DFT results

crystal	system	functional	remark	result
amorphous InGaZnO4 (cooled at 3 K/ps)	O atom (bonded to 2 In, 1 Ga and 1 Zn; 3.71 Å from the defect) at interstitial H (charge -1; as H on metal; nearest metals In at 1.9 Å, Zn at 1.9 Å, Zn at 2.5 Å, In at 3.2 Å and In at 3.3 Å)	HSE06 on r2SCAN geometries	such values missed their lab check; a learned potential made the glass; usually not the lowest form at this charge; includes a lasting rearrangement of the glass	quadrupole coupling C_Q of ¹⁷O -1.59 MHz
amorphous SiO2 with 4.1 OH per nm²	band of the Si-O stretch of OH bonded to Si (mixed with the motion of the slab's own bonds; the lower in wavenumber of 2 such; 2 modes per cell) at the reacting site before the step O-H* + O-HfCl3* → (O)2HfCl2* + HCl (earlier: HfCl4 binds at O-H and loses Cl as HCl), 1.5 nm² cell	r2SCAN+rVV10	such values missed their lab check in r2SCAN+rVV10; one small patch, and a learned potential made the glass	harmonic wavenumber of the band's lowest mode 972 cm-1; harmonic wavenumber of the band's highest mode 1001 cm-1; harmonic wavenumber (as seen by a field normal to the surface) 986 cm-1; harmonic wavenumber (as seen by a field parallel to the surface) 972 cm-1
bare Ru(0001)	reaction AlMe2(OiPr) → AlMe(OiPr)* + Me* (AlMe2(OiPr) = isopropoxodimethylaluminium) at a full inhibitor layer of butanethiol (bound by BuSH → C4H9S* + ½ H2; 5.7 per nm²), 1.57 nm² cell	r2SCAN+rVV10	not checked against measurements; the inhibitors move aside, over an unknown barrier	reaction energy (from the separated reactants to the adsorbed products) 1.22 eV